compound	symmetry	system	theory	remark	result
excess Ru atom in non-crystalline CaMgSi2O6	-	charge +3, Fermi level at mid-gap, mean over cells' lowest sites	PBEsol on r2SCAN geometries	not checked against measurements; a learned potential made the glass	solution energy referenced to bulk Ru 4.44 eV; incorporation energy relative to an isolated Ru atom -3.32 eV
wurtzite Al0.75Sc0.25N with 4.17% of the anions replaced by P	-	stress-free, one quasi-random Al36Sc12P2N46 cell, lowest unconstrained path found for polarization reversal in 48 formula units	HSE06 on r2SCAN+rVV10 geometries	-	calculated band gap E_g (at the transition state) 3.66 eV
isolated-molecule dissociation Sc(iPr)Cl2 → ScCl2 + iPr	-	-	PBE0-D3(BJ)//ωB97X-D3(BJ)	not checked against measurements	BDE(0 K) 2.70 eV
γ-polytype InSe (R3m) where Cd occupies 2% of the In sites, dopant density 3.4 × 10²⁰ cm⁻³	-	bulk layered crystal, periodic array of neutral dopants, site beside 3 Se and 1 In (in its layer's upper half, along z), at the undoped r2SCAN+rVV10 lattice, site symmetry 3m, no spin-orbit coupling	TASK on r2SCAN+rVV10 geometries	not checked against measurements; another form is close in energy, and other methods may prefer it	rigid-band Fermi energy measured downward from the valence band edge of the dopant-free host at matched hole density 0.248 eV; DOS(E_F) of the pristine host under equivalent rigid-band hole doping 2.3e+21 per eV per cm³
S-decorated V_N near the interface between Al2O3 and GaN(0001)	-	1.5 Å into the GaN from interface 1, the Ga face, (0001), of GaN against Al2O3	hybrid DFT (HSE06)	one site in one model; the defect moves or rebonds away from this site; includes a wider rearrangement of the stack; a lower state of another sort isn't counted; not checked against measurements	E_bind(S) (relative to the isolated atom, ε_F at the VBM of GaN, positive if exothermic) 1.19 eV
C2H4 adsorbed on the Al-terminated Ni2Al3(10-11) surface	-	-	detailed balance with unit sticking on r2SCAN+rVV10//rev-vdW-DF2	the same calculation in rev-vdW-DF2 missed its lab check on binding energies	log10 of the thermal desorption rate constant k_des in s⁻¹ at 200 °C -1.8; log10 of the thermal desorption rate constant k_des in s⁻¹ at 300 °C 1.4; log10 of the thermal desorption rate constant k_des in s⁻¹ at 400 °C 3.6
clean (100) surface of NbN	-	0.78 nm² cell	RPBE//r2SCAN+rVV10	-	work function 3.00 eV
silicon-I	-	complex of substitutional sulfur and substitutional gold, charge +1, spin 1, about C3v symmetry, nucleus: Si with 4 Si at 2.35 to 2.36 Å, 5.9 Å from the atom with the most spin, mean of 3 alike	DD-PBE0 on HSE06 geometries	the ground state is unsure	∫(ρ↑ − ρ↓) dV over the atom's Voronoi cell 0.020 electrons
HfZrO4	Pc	C on O's site next to Sc on Hf's site, polar orthorhombic phase, Hf and Zr in alternate (001) planes, charge +1, on the O site with 2 Hf at 2.04 to 2.13 Å and 1 Zr at 2.17 Å	DFT (r2SCAN)	such values missed their lab check; the ground state's spin is unsure	initial-state O 1s core-level shift (CLS, binding-energy scale) from the perfect lattice for one atom in the shell 3.3 Å from the defect center, ranked 3rd of the shell's 3 site classes by decreasing value -0.11 eV; initial-state ΔE_B(O 1s) w.r.t. perfect crystal (one atom at r = 3.3 Å from defect center, 2nd highest value of 3 site types at this r) 0.19 eV; initial-state O 1s core-level binding-energy shift relative to the perfect crystal (single atom 3.3 Å from the defect center, highest value among 3 inequivalent sites at that distance) 0.50 eV; O 1s E_B(defective) − E_B(pristine) in the initial-state picture for an atom 3.6 Å from the defect centre 0.07 eV; O 1s E_B(defective) − E_B(pristine) in the initial-state picture for an atom 3.7 Å from the defect centre 0.20 eV; O 1s E_B(defective) − E_B(pristine) in the initial-state picture for an atom 5.1 Å from the defect centre 0.37 eV
reaction AlH2* + CuCl* → AlH2Cl* + Cu* on Al/Cu-terminated η2-CuAl(001) (axes b < c < a)	-	-	harmonic transition-state theory on RPBE//rev-vdW-DF2	the saddle is only one stage's, and another may be higher; DFT didn't follow the whole path	200 °C forward rate constant per site at unit coverages, log10(k/s⁻¹) 9.3; 300 °C forward rate constant per site at unit coverages, log10(k/s⁻¹) 9.8; 400 °C forward rate constant per site at unit coverages, log10(k/s⁻¹) 10.2; log₁₀(k_−1/s⁻¹), reverse step, per site with θ = 1 for each reacting adsorbate, T = 300 °C 10.0
adlayer of Cp on Mo/Si-terminated tetragonal MoSi2(110)	-	1.61 nm² cell	r2SCAN+rVV10//rev-vdW-DF2	not checked against measurements	adsorbate formation energy averaged over the layer, 4.3 nm⁻², with chemical potentials set by CH4(g) and H2(g) 6.27 eV
amorphous In-Ga-Zn-O (In:Ga:Zn = 3:1:1)	-	Ga atom (with a share of the trapped electrons; neighbours O at 1.93, 1.94 and 2.00 Å; nearest metal In at 2.66 Å; 2.24 Å from the defect) at an O vacancy holding one H (charge -1; as H on metal; the missing O was bonded to 2 In and 1 Ga; nearest metals In at 2.0 Å, Ga at 2.2 Å, In at 2.3 Å, In at 3.4 Å and Ga at 3.6 Å)	HSE06 on r2SCAN geometries	such values missed their lab check; a learned potential made the glass; metals trap two of the electrons, and in HSE06 such forms are almost never as stable as charge +1	C_Q (e²qQ/h) of ⁷¹Ga 15.8 MHz; electric field gradient asymmetry parameter 0.26
P21/c monoclinic phase of Hf0.25Zr0.75O2 with Ti dopants occupying 3.12% of cation sites	-	stress-free, one quasi-random Zr24Hf7TiO64 cell	r2SCAN+rVV10	not checked against measurements	relative energy with respect to the ferroelectric Pca2_1 phase -37.3 meV per formula unit
interstitial yttrium impurity in amorphous hydrogenated carbon (a-C:H, 36% H)	-	charge +1, mean over cells	DD-PBE0 on r2SCAN geometries	not checked against measurements; the glass is a bond-switching model; may be too low, as a lower state was found; a lower path may be missing; an electronic state is unsure	diffusion barrier for 10 Å of travel starting at the global-minimum site 2.86 eV
AlN, layered hexagonal, buckling suppressed by constraint, cation-site dopants Li (4.17%) and Ta (4.17%)	-	stress-free, one quasi-random Al44Li2Ta2N48 cell	r2SCAN+rVV10	-	ECN of N 4.6; average bond length l_av of N 1.950 Å
ligand-exchange intermediate for ReCl5(g) + BH3(g) → ReHCl4(g) + BH2Cl(g)	-	triplet, with both the old and the new bonds	ωB97X-D3(BJ)	-	S − ΣS(free reactants) at 298 K, 1 bar -146.0 J/(mol K); Re–B bond length (additional bond between the reactants) 2.60 Å; order of the additional rhenium-boron bond between the two reacting species from Mayer analysis 0.22; Hirshfeld partial charge summed over the first reactant's atoms 0.14 e; α minus β electron population on the first reactant's atoms 1.98